[r²SCAN] interstitial Zn in amorphous Ru50Ta50, largest interstitial voids as initial sites, relaxed, arithmetic mean over sites (remark: a learned potential made the glass): Bader charge of Zn (at the easiest hop's saddle) = -0.22 e, Bader volume of Zn (at the easiest hop's saddle) = 13.6 Å³, magnetic moment of Zn (at the easiest hop's saddle) = 0 μB, distance from Zn to its nearest atom (at the easiest hop's saddle) = 2.43 Å
[r²SCAN] amorphous Ta50C25N25 with one Ta atom replaced by Zn, avg. over sites (remark: a learned potential made the glass): Bader charge of Zn = 0.54 e, Bader volume of Zn = 11.8 Å³, magnetic moment of Zn = 0 μB, distance from Zn to its nearest atom = 2.06 Å
[r2SCAN on r2SCAN+rVV10 geometries] hydroxylated wurtzite ZnO(0001), with 5.6 bridging OH per nm², surface Zn atom (bonded to 4 O; 1.3 Å below the adsorbate-free surface's top heavy atom; one of 2 alike) beside the adsorbed product of the step O-H* + Ti(OiPr)4 → O-Ti(OiPr)3* + iPrOH, coverage 0.92 per nm² (remark: the slab has an unscreened polarization field; the product may have lower forms): Bader charge of Zn (ground state) = 1.29 e, Bader charge of Zn (with the core hole, counting its charge) = 1.86 e
[r2SCAN on r2SCAN+rVV10 geometries] Ru(0001), with a quarter layer of O in hcp hollows (2×2), Zn atom (bonded to 2 C, and to Ru of the surface) of intact adsorbed ZnEt2, coverage 0.57 per nm² (remark: at best metastable, as a reacted form is lower): Bader charge of Zn (ground state) = 0.80 e, Bader charge of Zn (with the core hole, counting its charge) = 1.24 e, adsorbate's gain of Bader electrons with the core hole (which overstates the charge transfer) = 0.48